r²SCAN+U gives V₂SeBr₃ (space group Ima2, #46) (remark: the magnetic order is undecided) a total magnetic moment per atom of 0.83 μB/atom.

r2SCAN gives MoNiAs2 (space group P63/mmc) a total magnetic moment per atom of 0.00 μB/atom.